{"compound": "W2Mn3Co", "space_group": "R-3m", "method": "r²SCAN", "ΔHf [eV/atom]": 0.10}
{"compound": "Tl5Br4Cl", "space_group": "No. 71", "method": "r2SCAN+rVV10", "volume [Å³/atom]": 35.1}
{"compound": "AgInAs2O7", "space_group": "No. 15", "method": "r²SCAN", "ΔHf [eV/atom]": -1.34}
{"compound": "Ni6Zn2B", "space_group": "No. 225", "method": "r²SCAN", "volume-normalised absorption cross-section of a small spherical particle in water over 400–700 nm [μm²/μm³]": 22, "volume-normalised absorption cross-section of a small spherical particle in water over 700–1350 nm [μm²/μm³]": 3.9}
{"compound": "Rb3K(O2)3", "space_group": "No. 15", "method": "HSE06", "calculated band gap [eV]": 0.00}
{"compound": "In7S10", "space_group": "No. 155", "method": "r2SCAN+rVV10", "elastic stiffness constant C11 [GPa]": 33.0, "elastic stiffness constant C12 [GPa]": 10.3, "elastic stiffness constant C13 [GPa]": 13.5, "elastic stiffness constant C33 [GPa]": 57.4, "elastic stiffness constant C44 [GPa]": 14.8, "elastic stiffness constant C14 [GPa]": -1.9}
{"compound": "Cs3Rh2O4", "space_group": "No. 63", "method": "HSE06", "highest Rh on-site moment magnitude within atom-centered spheres [μ_B]": 0.90, "highest O on-site moment magnitude within atom-centered spheres [μ_B]": 0.23}
{"compound": "BaYInO4", "space_group": "No. 14", "method": "r²SCAN", "bandgap pressure coefficient αP [meV/GPa]": 62.3, "calculated volumetric deformation potential of the energy gap [eV]": -7.81, "calculated logarithmic volume derivative of the minimum direct bandgap [eV]": -7.81, "bulk modulus B [GPa]": 125}